Simulation summary

Calculations on P substituting for C (next to 4 Si) in WSiC2 [P3m1] (under -0.5% of biaxial strain in the (0001) plane (on the ordered crystal's own axes), 1 in 16) with PBEsol yield a substitution energy of 0.98 eV.
Calculations on Mg2TiGeO6 [No. 146] with PBEsol yield a lattice parameter along the a axis of 5.016 Å and a c-axis lattice parameter of 13.77 Å.
Calculations on MgBe2PN [No. 12] with PET-OMAD-S (machine-learned potential) yield a ΔH_f of -0.59 eV per atom.
With MACE-MPA-0 (machine-learned potential), we obtain for D024 TiNi3 a ΔH_f of -0.47 eV per atom. In experiments on it, the formation enthalpy is -140.3 kJ/mol.
Calculations on SnGe(10-10) surface [No. 186] (hydrogen-terminated film, 7.4 Å thick) with r²SCAN yield an electron affinity (EA) of 3.55 eV.
Calculations on a neutral V_{Mn} center in LaMnSi [No. 129] (simulation box of 24 atoms) with PBEsol yield a DOS within ~0.4 eV of E_F of 0.933 states/eV per atom, a degree of spin polarisation around E_F of -29.21 %, a total spin moment per cell of 11.92 μB and a maximum spin magnetic moment on a single atom of 2.246 μB.
Calculations on a slab model of the (110) surface of boron phosphide (about 10 Å thick, with nitrogen in place of the outermost phosphorus) with vdW-DF-cx yield an ionization potential of 4.99 eV.
With PBEsol, we obtain for NiCo2Si6(100) surface [No. 71] (7.5 Å thin film) an average nearest-neighbour interatomic distance of 2.296 Å, a slab thickness between the outermost nuclei of 5.800 Å and a min. internuclear distance of 2.267 Å.
With PET-MAD-S 1.6+D3(BJ) (machine-learned potential), we obtain for Al2AsSb [No. 160] a lowest zone-centre optic mode frequency (negative when imaginary) of 59.74 cm^-1.
With PBE+D3(BJ), we obtain for Si2CO2 [I-4m2] an atomic volume of 10.7 Å^3/atom.
With PBE, we obtain for caesium oxide(11-20) surface [No. 166] (8.5 Å thin film) a specific surface energy of 0.13 J/m².
With LDA, we obtain for ditantalum silicide [No. 140] a ΔH_f of -0.58 eV per atom. Measurements on it find a formation enthalpy of -127 kJ/mol (298 K).
With LDA, we obtain for Cd3F2Br4(100) surface [No. 139] (4.0 Å thin film) an ionization potential of 6.29 eV.
With PBEsol, we obtain for an ultrathin sheet of SnBiSbTe4 an electron affinity (EA) of 4.48 eV.
With PBEsol, we obtain for gamma′-NbCo3(111) surface (6.2 Å thin film) a DOS within ~0.2 eV of E_F of 1.767 states/eV per atom.
Calculations on zincblende aluminium phosphide(110) surface (3.9 Å thin film) with PBE yield an ionization potential of 6.05 eV.